Simulation summary

According to r2SCAN+rVV10, an unsupported 8-cation-layer (101) slab cleaved from ferroelectric o-HfO2 (Pca21) (polarization along c, H2O adsorbed on both sides, 5 per side per 36 Å² surface cell) (remark: not checked against measurements; it may have no barrier to the lower form; only metastable) has a mean M–(μ_3-O) bond distance on the face with negative bound charge of 2.09 Å, a ⟨q_Bader⟩ of O bound to 3 cations at the P− face of -1.31 e, an average M–OH bond length for OH attached to 1 metal center at the P− surface of 2.08 Å, an average QTAIM charge of OH with 1 cation neighbor at the surface with negative polarization charge of -0.67 e, an average bond length of OH coordinated to 2 cations on the negatively polarized surface of 2.14 Å and a Bader charge averaged over OH species bonded to 2 cations at the surface with negative bound charge of -0.68 e.

According to r2SCAN+rVV10, an unsupported 8-cation-layer (101) slab cleaved from ferroelectric o-Hf0.5Zr0.5O2 (Pca21) (polar c axis, layer-by-layer Hf/Zr ordering, 2 adsorbed H2O per face per 37 Å² surface unit cell) (remark: not checked against measurements; it may have no barrier to the lower form; only metastable) has an average bond length d_avg of O coordinated to 3 metal atoms at the surface with positive polarization charge of 2.12 Å, a mean Bader partial charge on oxygen atoms bridging 3 cations at the face toward which the polarization points of -1.31 e, an average length of the bond from OH to its 1 coordinating metal ion at the positive polar termination of 2.05 Å, an average Bader charge qB of OH attached to 1 cation on the positively polarised face of -0.70 e, an average bond length of OH coordinated to 2 cations on the positively polarized surface of 2.20 Å and an average Bader charge qB of OH bridging 2 cations on the positively polarised face of -0.71 e.